Crystal & Symmetry & System & Method & Result \\
\hline
Nb11Os & Immm & at 6 GPa & DFT (r2SCAN) & longest Os bond length in the first coordination shell 2.790 Å; volume change -2.941 % \\
RuB2-type OsB$_2$ & - & +2% (001) biaxial strain & DFT (r2SCAN) & longest Os bond length in the first coordination shell 2.292 Å; out-of-plane strain ε$_⊥$ for the (001) orientation -0.807 % \\